LAK on r²SCAN geometries run on a-InGaZnO4 (low density, 4.75 g/cc), O atom (bonded to 2 In and 1 Ga at 1.85 to 2.12 Å), pristine, quenched model 8 (remark: such values missed their lab check; a learned potential made the glass) finished: NQCC C_Q for ¹⁷O = 4.81 MHz
PBEsol + dilute-defect thermodynamics run on Al3Ta in I4/mmm, Ta-rich by 0.2 at.%, D0_22 phase (remark: the same calculation in r2SCAN missed its lab check on diffusion in compounds; a lower path may exist) finished: total effective activation energy (vacancy formation plus migration) for diffusion perpendicular to the c axis by Ta vacancies at 300 °C = 6.43 eV, effective Ea of diffusion by the divacancy mechanism at 300 °C, basal plane, sum of formation and migration energies = 5.80 eV
r2SCAN run on missing O atom near the interface of a HfO2 film on Si(001), 0.3 Å into the amorphous HfO2 from interface 1, the upper (001) face of Si against HfO2, total charge 0, reaction: among the atoms of the O vacancy + H2, a step that breaks Si-H, Si-H and O-Hf and forms Si-H and Si-H (remark: one path at one site in one model; not checked against measurements) finished: EIS relative to neutral site + H2(g) = -0.08 eV, EFS relative to neutral site + H2(g) = 0.22 eV
scalar-relativistic r²SCAN run on pair of neutral Ni and Xe atoms in vacuum, lowest-energy state found, with respect to the isolated atoms (remark: not checked against measurements) finished: interatomic potential energy U(r) at r = 0.7 Å = 704.3 eV, interatomic potential energy U(r) at r = 0.8 Å = 427.2 eV, interatomic potential energy U(r) at r = 0.9 Å = 257.9 eV, interatomic potential energy U(r) at r = 1 Å = 156.9 eV, interatomic potential energy U(r) at r = 1.1 Å = 97.17 eV, interatomic potential energy U(r) at r = 1.2 Å = 61.23 eV
rev-vdW-DF2 run on Al(CH3CH(CH2)CH3)2(CH2CHCH2) adsorbed on Al/Ni-terminated NiAl(110) (remark: some starts fell apart, so it may be short-lived) finished: d_min(Al–Ni), adsorbate Al to surface Ni = 2.46 Å, nearest-neighbour distance from adsorbate Al to surface Al = 2.93 Å, d_min(C–Ni), adsorbate C to surface Ni = 2.07 Å, largest Al-C bond length inside the adsorbate = 2.52 Å, r_max(C–C), adsorbate-internal bonds = 1.54 Å
r²SCAN-D4/SMD//B3LYP-D4 with no outer waters run on the aqueous conversion of [Pd(NH2OH)(OH)(H2O)2]⁺ (square planar, singlet, ligand bound by 1 amine N, protonated at O on N) to [Pd(NH2O)(H2O)2]⁺ (square planar, singlet, ligand bound by 1 O on N and 1 amine N), balanced by liquid water; ligand, in any protonation state: hydroxylamine (remark: not checked against measurements) finished: standard Gibbs energy difference (products − reactants) at 25 °C = 3.6 kJ mol⁻¹
r²SCAN+rVV10//rev-vdW-DF2 run on reaction CH3CH2OH* + F* → CH3CH2O* + HF* on the Rh(111) surface (remark: not checked against measurements; the slab's lower magnetic state isn't used) finished: ΔEr (each adsorbed species calculated separately) = 0.12 eV
rev-vdW-DF2 run on bare Ta(110), ordered monolayer of the phosphonic acid C12H27O3P (R-PO(OH)2 → RPO3* + H2, R = dodecyl), 3.72 molecules per nm², 2 per cell finished: count of tail torsion angles in the gauche state = 0 per cell, mean molecule–substrate bond count = 4.5 per molecule, mean d(O_mol–Ta_surf) = 2.23 Å
a collision-limit estimate on CCSD(T)//PBE0-D3(BJ) run on gas-phase reaction IrCp(cod) → Ir(cod) + Cp, cod: 1,5-cyclooctadiene (remark: not checked against measurements) finished: upper limit of log10 k∞ (k∞ in s⁻¹) at 200 °C = -32.6, upper limit of log10 k∞ (k∞ in s⁻¹) at 300 °C = -23.3, upper limit of log10 k∞ (k∞ in s⁻¹) at 400 °C = -16.8
r²SCAN+rVV10//rev-vdW-DF2 run on C2H2 adsorbed on Si-terminated C54-TiSi2(111) (remark: the same calculation in rev-vdW-DF2 missed its lab check on binding energies) finished: adsorption free energy in the harmonic approximation at 200 °C and 10 Pa = -1.32 eV, adsorption free energy in the harmonic approximation at 300 °C and 10 Pa = -1.06 eV, adsorption free energy in the harmonic approximation at 400 °C and 10 Pa = -0.80 eV
ωB97M-V/SMD//B3LYP-D4 run on aqueous [B(OH)2(OOH)-OH]⁻, initial state, bond at the dash not yet attacked finished: WBI(B–O_leaving) = 0.80, central B atomic charge (IAO) = 0.90 e, IAO charge on the leaving O = -0.84 e, highest occupied MO energy = -9.793 eV, lowest virtual orbital energy εL (possibly a diffuse state) = 0.831 eV
r2SCAN run on HfO2 in Pca21, N(O)–Sr(Hf) complex, charge 0, at a 3-fold site of O, C1 symmetry, local vibrational mode: the only one, mainly a stretch of O-N (remark: its lab check passed, but had no case like this) finished: harmonic vibrational frequency = 1002 1/cm, ν̃_harm (¹⁴N → ¹⁵N at the defect's N) = 984 1/cm, harmonic vibrational frequency with ¹⁸O substituted for ¹⁶O at an O site 1.40 Å from the defect N atom = 976 1/cm
optB88-vdW//r²SCAN+rVV10 run on wurtzite CoO(0001) with 5.7 bridging OH per nm² (a model of cobalt's native oxide), reaction H2 → H* + H*, 1.40 nm² cell (remark: r2SCAN+rVV10 missed its lab check on barriers; this method nearly closes the oxide's gap) finished: Ea from the adsorbed state = 0.35 eV, ΔE‡ relative to the separated reactants = 0.27 eV
transition-state theory on optB88-vdW//r²SCAN+rVV10 run on pristine Mo(110), reaction MoCp2H2 → C10H11Mo* + H* (by C-H scission; MoCp2H2 = bis(cyclopentadienyl)dihydridomolybdenum) at a full inhibitor layer of acetylacetone (enol) (bound by Hacac → C5H7O2* + ½ H2; 3.3 per nm²), less one molecule per cell,, 10 Pa gas pressure, 1.54 nm² cell (remark: not checked against measurements; assumes that the H is carried off; the top may be a constrained point on the way into the layer; with estimated vibrations) finished: common logarithm of the net per-site reaction rate in s⁻¹ at 150 °C, competition from other reactions ignored = -14.2, common logarithm of the net per-site reaction rate in s⁻¹ at 250 °C, competition from other reactions ignored = -11.8, common logarithm of the net per-site reaction rate in s⁻¹ at 350 °C, competition from other reactions ignored = -10.1
rev-vdW-DF2//r²SCAN+rVV10 run on amorphous Si3N4 surface with 4.3 NH2 nm⁻² and 4.3 NH nm⁻², reaction N-H* + MoCl5 → N-MoCl4* + HCl at a full inhibitor layer of benzenethiol (bound by PhSH + NH2* → C6H5S* + NH3; 3.4 per nm²), less one molecule per cell,, 1.16 nm² supercell (remark: not checked against measurements; from a constrained structure, not a true saddle; its edge-sharing tetrahedra may be unusually reactive; one patch of a glass that a learned potential made; the slab has a lower form) finished: ΔE‡ relative to the separated reactants = -0.67 eV, Ea from the adsorbed state = 0.44 eV, shift of the transition-state energy by the inhibitor, inhibited less uninhibited surface, each at its best site = 0.16 eV
r²SCAN ΔSCF on r²SCAN+rVV10 geometries run on clean (0001) face of Al2O3 in the alpha phase, O atom (bonded to H and C, and to Al of the surface; donating an H bond to O) of intact adsorbed acetylacetone (enol), areal coverage of 0.73 per square nanometer (remark: at best metastable, as a reacted form is lower) finished: O 1s core-electron binding energy (CEBE) from the adsorbate-free substrate's vacuum level on a scale anchored to one measured line = 540.25 eV, O 1s binding energy shift relative to the substrate peak = 4.91 eV, initial-state O 1s chemical shift referenced to the substrate signal = 4.42 eV, final-state contribution to the O 1s core-level shift relative to the substrate peak = 0.49 eV
r²SCAN+rVV10 run on bare Ru(0001) surface, O atom (bonded to C and Si, and to Ru of the surface) of intact adsorbed SiMe3(OMe), areal coverage of 0.99 per square nanometer finished: oxygen–carbon bond length = 1.44 Å, oxygen–silicon bond length = 1.70 Å, r(O_ads–Ru_surf) = 2.33 Å, vertical distance above the highest heavy atom of the adsorbate-free surface = 2.4 Å
DD-RSH-CAM run on A-La2O3, point defect Si(O), 2d site, 4 La + 3 O neighbours, mean distance 2.60 Å finished: minimum Si–O interatomic distance in charge state 0 = 1.77 Å, displacement of Si from the lattice site in charge state 0 = 1.21 Å, minimum Si–La interatomic distance in charge state -2 = 2.70 Å, displacement of Si from the lattice site in charge state -2 = 0.41 Å
LC-ωPBE-D3(BJ)/SMD//B3LYP-D4 with no outer waters run on [In(H2O)6]³⁺(aq) + C2O4²⁻(aq) ⇌ [In(C2O4)(H2O)4]⁺(aq) + 2 H2O, ligand, in any protonation state: oxalate (remark: the same calculation in ωB97M-V/SMD missed its lab check; the method's mean absolute error on like measurements is 8.8 log units) finished: log10 of the complex formation constant at 25 °C = 20.7
transition-state theory on optB88-vdW//r²SCAN+rVV10 run on amorphous WO3 with an OH density of 4.1 nm⁻², as a model of native W oxide, reaction aniline → C6H7N(H)* (in which the surface's O-H bond parts, with what it took from the surface in brackets), 10 Pa gas pressure, 1.46 nm² cell (remark: r2SCAN+rVV10 missed its lab check on sticking probabilities; no saddle was found; one patch of a glass that a learned potential made) finished: log10 of forward reaction events per site per second at 250 °C, disregarding the reverse reaction = 4.4
r²SCAN with HSE06 band edges run on B-Ta2O5 in C2/c, Se on O's site, on the 8f site with 2 Ta neighbours at a mean 1.92 Å (remark: such peaks were too low in GaN) finished: PL peak position for radiative hole capture by the 0 charge state = 1.65 eV
PBEsol on r²SCAN+rVV10 geometries run on a free-standing (111) film of 2 cation layers cut from polar orthorhombic (Pca21) Hf0.5Zr0.5O2, polar axis c, Hf and Zr in alternate planes, in-plane lattice relaxed, with areas as cut, bare, faces named by its polarization as cut (remark: not checked against measurements) finished: bulk energy of the parent phase with respect to monoclinic P21/c bulk = 55.2 meV per cation
rev-vdW-DF2 run on rock-salt VN in Fm-3m (remark: not checked against measurements; has imaginary modes) finished: ΔfH at T = 298 K, harmonic, referenced to V(s) + N2(g) at p(N2) = 1 bar = -1.148 eV/atom
PBE0-D3(BJ)//ωB97X-D3(BJ) run on gas-phase dissociative ionization e⁻ + BCl2(NEt2) → BCl2⁺ + NEt2 + 2 e⁻ (remark: not checked against measurements) finished: 0 K thermochemical threshold energy = 12.61 eV